First-principles data

At the MS-B86bl level, trigonal SnHf3CGe3 [P3m1] shows a formation energy of 0.53 eV per atom. At the r2SCAN+rVV10 level, monoclinic CaYLiS3 [C2/m] shows a formation energy of -2.28 eV per atom. According to MACE-MPA-0+D3(BJ) (machine-learned potential), hexagonal NaNbS2 [P-6m2] has a formation energy of -1.38 eV per atom. At the WC level, rhombohedral MgGeSe2 [R-3m] shows a formation energy of -0.73 eV per atom. At the r²SCAN level, LiHg2TlSe2O2 [C2] shows a formation energy of -0.59 eV per atom. At the optB86b-vdW level, hexagonal Mg2ZnBN3 [P63/mmc] shows a formation energy of -0.85 eV per atom. According to r²SCAN, orthorhombic Ca2Au [Cmce] has a formation energy of -0.52 eV per atom. According to GGA-PBEsol, monoclinic VW2 [C2/m] has a formation energy of -0.10 eV per atom. According to optB88-vdW, trigonal Ba3ZrAl2O9 [P-3m1] has a formation energy of -3.23 eV per atom. According to GGA-PBEsol, BeCuAgGeS4 [I-4] has a formation energy of -0.46 eV per atom. According to HSE, zircon-type ScVO4 [I41/amd] has a formation energy of -3.05 eV per atom. According to SCAN+rVV10, monoclinic K2Li4LaAcAs4 [C2/m] (remark: doubtful: it includes the strain energy of another functional's geometry) has a formation energy of -1.05 eV per atom. At the SG4 level, tetragonal SrZn2PtGe [I4mm] shows a formation energy of -0.53 eV per atom. According to LAK, rhombohedral Pb5Ge2S5Se2 [R3m] (remark: doubtful: it includes the strain energy of another functional's geometry) has a formation energy of -0.55 eV per atom. At the PET-OMat-S (machine-learned potential) level, HfSi3CGe3 [R3m] shows a formation energy of 0.03 eV per atom. According to r2SCAN+rVV10, hexagonal CaPt3Al2 [P6/mmm] has a formation energy of -1.08 eV per atom. According to RPA@r2SCAN, trigonal SrZrTeO6 [P312] has a formation energy of -2.54 eV per atom. According to r2SCAN+SOC, tetragonal HfTi4VN6 [P4/mmm] (remark: doubtful: it includes the strain energy of another functional's geometry) has a formation energy of -1.78 eV per atom. At the PET-MAD-S 1.6 (machine-learned potential) level, Zr2Ge [P4/nmm] shows a formation energy of -0.73 eV per atom. According to HSE, tetragonal NiRh4Al5 [P4/m] (remark: doubtful: it includes the strain energy of another functional's geometry) has a formation energy of -1.21 eV per atom. At the PBEsol+SOC level, orthorhombic Ti2Si [Immm] (remark: doubtful: it includes the strain energy of another functional's geometry) shows a formation energy of -0.56 eV per atom. At the r2SCAN+D3(BJ)-ATM level, orthorhombic HfZr2Au3Ag3Zn3 [Imm2] (remark: doubtful: it includes the strain energy of another functional's geometry) shows a formation energy of -0.30 eV per atom. At the vdW-DF-cx level, rhombohedral Pb5S4Se [R-3m] shows a formation energy of -0.64 eV per atom. According to SevenNet-0 (machine-learned potential), V6Pd2CuAu [Amm2] has a formation energy of -0.17 eV per atom.